DFT results

substitutional Se on Si site 1 of plane 2, with 4 Si nearest neighbors, in sample 2 of an amorphous Co0.50Si0.50 contact to Si by a tunnelling model on r2SCAN (VASP, relaxed) -> log₁₀(ρc in Ω·cm²) -9.38
Si-site In at the junction of amorphous Hf0.50Si0.50 with Si (sample no. 4, layer 2, site no. 3, local environment: 1 Hf, 4 Si) by a tunnelling model on r2SCAN (VASP, relaxed, spin orbit: False) -> log₁₀(ρc in Ω·cm²) -8.78
Se for Si in the film (site 2, with 4 Ti and 2 Si as neighbours) at a contact of amorphous Ti0.50Si0.50 on Si, wide sample 3 by a tunnelling model on HSE06 + spin-orbit coupling -> log₁₀(ρc in Ω·cm²) -9.27
Ga for Si in plane 3 (site 1, with 1 Ge and 3 Si as neighbours) at a contact of amorphous Ti0.33(Si,Ge)0.67 on Si0.5Ge0.5, sample 3 by a tunnelling model on r2SCAN (VASP, unrelaxed, k points: 6) -> log₁₀(ρc in Ω·cm²) -9.36
Se for Si in plane 5 (site 1, with 2 Ge and 2 Si as neighbours) at a contact of amorphous Ti0.50(Si,Ge)0.50 on Si0.5Ge0.5, sample 2 by a tunnelling model on r2SCAN (VASP, relaxed) -> log₁₀(ρc in Ω·cm²) -9.50
Al for Si in plane 4 (site 4, with 4 Si as neighbours) at a contact of amorphous Ti0.50Si0.50 on Si, sample 9 by a tunnelling model on r2SCAN (VASP, relaxed) -> log₁₀(ρc in Ω·cm²) -9.21
indium incorporated interstitially in an amorphous Ti0.50Si0.50 film contacting Si (site 1 of sample 7, with 3 titanium and 7 silicon neighbors) by a tunnelling model on r2SCAN (VASP, relaxed, spin orbit: False) -> log₁₀(ρc in Ω·cm²) -8.95
Si-site P at the junction of amorphous Ti0.50Si0.50 with Si (sample no. 7, layer 1, site no. 3, local environment: 4 Ti, 2 Si) by a tunnelling model on HSE06 (VASP, unrelaxed) -> log₁₀(ρc in Ω·cm²) -9.20
As-for-Ge substitution at plane 1, site 2 (2 Ge + 2 Si coordination) in a-Ti0.50(Si,Ge)0.50-on-Si0.5Ge0.5 contact sample 7 by a tunnelling model on r2SCAN (VASP, relaxed) -> log₁₀(ρc in Ω·cm²) -9.37
Si-site S at the junction of amorphous Ti0.33Si0.67 with Si (sample no. 1, layer 1, site no. 1, local environment: 2 Ti, 3 Si) by a tunnelling model on HSE06 + spin-orbit coupling -> log₁₀(ρc in Ω·cm²) -9.13
P for Si in plane 1 (site 1, with 4 Si as neighbours) at a contact of amorphous Zr0.50Si0.50 on Si, sample 3 by a tunnelling model on r2SCAN (VASP, relaxed) -> log₁₀(ρc in Ω·cm²) -9.38
In for Si in plane 1 (site 2, with 1 Ti, 1 Ge and 3 Si as neighbours) at a contact of amorphous Ti0.50(Si,Ge)0.50 on Si0.5Ge0.5, wide sample 9 by a tunnelling model on HSE06 + spin-orbit coupling -> log₁₀(ρc in Ω·cm²) -8.98